DFT results

Pb$_4$Zr$_2$TiSnO$_{12}$ (space group I4mm, tetragonal)
functional: PBEsol
D$_{calc}$: 8.288 g/cm³
⟨d$_{NN}$⟩: 2.088 Å
lattice parameter a: 5.732 Å
c: 16.70 Å
mean shortest distance from Ti to any other atom: 1.792 Å
mean shortest distance from Sn to any other atom: 1.968 Å

Ge7Si5 (space group Cm)
functional: LDA
calculated maximum bandgap in the neighbourhood of the Fermi energy: 0.522 eV
calculated electronic gap between occupied and empty levels: 0.522 eV

ordered Zr$_{0.5}$Ti$_{0.5}$Si (space group Pmn2$_1$, orthorhombic)
functional: LDA
remark: doubtful: it includes the strain energy of another functional's geometry
formation energy: -0.89 eV/atom

ordered Sn$_{0.1875}$Ge$_{0.5625}$Si$_{0.25}$ (space group P3m1, trigonal), boron substitutional on silicon ($\mathrm{B_{Si}}$) (next to 1 Ge and 3 Sn), 25% B
functional: PBEsol
lattice parameter a: 3.990 Å
c: 26.64 Å
mean dopant-site bond length (CN = 4): 2.297 Å
change in cell volume per atom: -5.058 %

LaScSi (space group I4/mmm, tetragonal)
functional: PBE
D(E) averaged from about 0.2 eV below to about 0.2 eV above E$_F$: 1.284 states/eV per atom

ordered Hf$_{0.5}$Ti$_{0.5}$S$_2$ (space group P2/m, monoclinic), sheet, 1 layer
functional: PBE+D3(BJ)
⟨d$_{NN}$⟩: 2.455 Å
z$_{max}$ − z$_{min}$ of the atomic positions: 2.919 Å
lattice parameter a: 3.501 Å
lattice parameter b: 6.059 Å

NbSSe (space group P-3m1, trigonal), sheet, 4 layers
functional: PBEsol
calculated band-gap energy: 0.00 eV

CO$_2$ (carbon dioxide), (0001) film, about 8 Å thick, with S for the outermost O
functional: HSE06@PBE
calculated band-gap energy: 3.85 eV

Hf$_2$ZrC$_3$(10-10) (space group P-3m1, trigonal), 11.3 Å film
functional: PBEsol
surface energy γ: 4.20 J m-2

Ge$_3$STe$_2$(010) (space group Cm, monoclinic), 4.0 Å film
functional: HSE06
calculated min. direct gap: 1.320 eV

Cd$_2$HgS$_2$Te(11-20) (space group P3m1, trigonal), 8.6 Å film
functional: r2SCAN
E$_{vac}$ − E$_{CBM}$: 4.16 eV

InOBr (indium oxybromide) (space group Pmmn, orthorhombic), sheet, 1 layer
functional: rev-vdW-DF2
E$_{vac}$ − E$_{CBM}$: 5.10 eV

Ta2O5 (space group Cmmm), (100) surface, 3.9 Å film
functional: PBE
surface energy γ: 0.51 J m-2

PbSi$_4$C$_5$ (space group R3m, rhombohedral)
functional: PET-OMat-S (machine-learned potential)
Hill shear modulus: 132.8 GPa
aggregate Young's modulus Y (VRH): 316.3 GPa
single-crystal elastic constant C11: 367.4 GPa
single-crystal elastic constant C12: 70.78 GPa
single-crystal elastic constant C13: 57.19 GPa
single-crystal elastic constant C33: 429.5 GPa

BiAsSe$_2$Te (space group R3m, rhombohedral)
functional: PBE+D3(BJ)
conduction-band effective mass: 0.12 m_e

Li$_2$Fe$_2$PSb (space group P4mm, tetragonal)
functional: PBE
remark: doubtful: the average over energy may be far from the value at the Fermi level itself, and can even change the other way
D(E) averaged from about 0.4 eV below to about 0.4 eV above E$_F$: 0.574 states/eV per atom

Ga$_7$Te$_{10}$ (space group R32, rhombohedral), neutral tellurium monovacancy ($\mathrm{V_{Te}}$) (site 2 of 5), 34-atom cell, Te-rich
functional: MACE-MPA-0 (machine-learned potential)
energy of formation: 1.24 eV

NiGaS$_2$Br$_2$ (space group Pmm2, orthorhombic), neutral native sulfur interstitial ($\mathrm{S_{i}}$), 24-atom cell, from the pure elements
functional: PET-OMat-S (machine-learned potential)
remark: doubtful: it includes the strain energy of another functional's geometry
energy of formation: 0.77 eV

TiSiO4 (space group Pnc2), V substituting for Ti, 1 in 4
functional: PBE
calculated maximum bandgap in the neighbourhood of the Fermi energy: 1.251 eV
calculated electronic gap between occupied and empty levels: 0.273 eV

ordered PdGe$_{0.5}$Si$_{0.5}$ (space group Pmn2$_1$, orthorhombic), gallium substitutional on germanium ($\mathrm{Ga_{Ge}}$), 25% Ga
functional: PBE+SOC
D(E) averaged from about 0.4 eV below to about 0.4 eV above E$_F$: 0.283 states/eV per atom

zinc-blende scandium nitride
functional: GW (G0W0 from PBE)
calculated band-gap energy: 3.39 eV
lab value: ScN (Fm-3m): band gap 0.9 eV

corundum-type gallium oxide(0001), 9.0 Å film
functional: HSE06@PBE
E$_{vac}$ − E$_{CBM}$: 3.64 eV
lab value: Ga2O3 (C2/m): electron affinity 4 eV (approximate)

Na$_2$Ag$_2$Sb$_4$Se$_7$S (space group Cm, monoclinic)
functional: PET-OMat-S (machine-learned potential)
formation energy: -0.39 eV/atom

InAl$_2$P$_2$As(11-20) (space group P3m1, trigonal), 8.0 Å film
functional: LDA
ionization potential (IP): 5.59 eV